Simulation summary

Crystal; Symmetry; System; Theory; Remark; Result; lab value
L12 AuCu₃; -; -; vdW-DF-cx; doubtful; mean Fermi velocity 8.619 10⁵ m/s; -
face-centered cubic Ag; -; at 6 GPa; DFT (PBEsol); -; "mean Fermi velocity 14.33 10⁵ m/s; shear modulus (Hill average) 43.91 GPa; Young's modulus (Hill average) 120.3 GPa; elastic constant C11 184.4 GPa; elastic constant C12 138.9 GPa; elastic constant C44 68.08 GPa"; "Ag (Fm-3m) at ambient pressure: Young's modulus = 82.7 GPa (isotropic), C12 = 90.7 GPa (single crystal); Ag (fcc, Fm-3m) at ambient pressure: shear modulus = 28 GPa, C11 = 120 GPa (single crystal, 298 K), C44 = 46 GPa (single crystal)"
hexagonal close-packed Pb; -; -; DFT (r2SCAN); doubtful; "mean Fermi velocity 10.81 10⁵ m/s; energy relative to the fcc structure 18.49 meV/atom"; -
B2 AlCo; Pm3̄m; -; DFT (PBE); doubtful; mean Fermi velocity 2.923 10⁵ m/s; -
cubic Cu₃Ni; Pm3̄m; -; DFT (PBEsol); doubtful; mean Fermi velocity 4.351 10⁵ m/s; -
hexagonal AgCu₂In; P6̄m2; -; r²SCAN+D3(BJ)-ATM; doubtful; mean Fermi velocity 10.19 10⁵ m/s; -
B2 CuPd; -; +1% uniaxial strain along [110]; DFT-LDA; -; "mean Fermi velocity 3.695 10⁵ m/s; energy relative to the unstrained cell 0.590 meV/atom; uniaxial stress, positive in tension 1.481 GPa"; -
Ga-I; -; at 5 GPa; DFT (r2SCAN); doubtful; mean Fermi velocity 8.772 10⁵ m/s; -
hcp Zn; P63/mmc; -2.4% biaxial strain in the (0001) plane; DFT (PBEsol); doubtful; "mean Fermi velocity 13.71 10⁵ m/s; energy relative to the unstrained cell 8.165 meV/atom"; -
hcp Mg; P63/mmc; -; DFT (r2SCAN); doubtful; mean Fermi velocity 9.749 10⁵ m/s; -
YGa2; P6/mmm; -0.75% biaxial strain in the (11-20) plane; optB86b-vdW; -; mean Fermi velocity 6.339 10⁵ m/s; -
AuCu3-type In₃Y; -; at 4 GPa; DFT-LDA; doubtful; mean Fermi velocity 6.973 10⁵ m/s; -